{"formula": "clean monoclinic ZrO2(-111) surface", "case": "surface Zr atom (bonded to 6 O, and to O of the adsorbate; 1.3 Å below the adsorbate-free surface's top heavy atom) beside intact adsorbed EtCOOH, adsorption density 0.75 nm⁻²", "xc": "r²SCAN ΔSCF on r²SCAN+rVV10 geometries", "remark": "its lab check passed, but had no case like this; its calibration, in a metal, may not carry over; at best metastable, as a reacted form is lower; a bond of the surface opens; less sure for a transition metal in a compound", "Zr 3d5/2 binding energy (referenced to the vacuum level of the adsorbate-free surface, calibrated to one measured line) [eV]": 186.82}